Simulation summary

Nb2WTiSi4 [Pmm2], substitutional molybdenum impurity at the tungsten site, substitution level 1/4 | HSE06 | substitution energy E_sub -0.4 eV